{"formula": "monolayer MoSe₂ with an adsorbed Ag_5 cluster", "case": "lowest-energy flat-lying configuration", "xc": "r2SCAN+rVV10", "remark": "the program warned about an electronic state; the flat form isn't level", "shortest Ag-Ag distance in the cluster [Å]": 2.67, "closest contact with a surface Se atom [Å]": 2.71, "net Bader charge of the cluster [e]": 0.38, "net Hirshfeld spin moment of the cluster [μ_B]": 0.5, "binding energy of the cluster to the surface, relative to the free cluster in the same frozen geometry (positive if bound) [eV]": 2.20}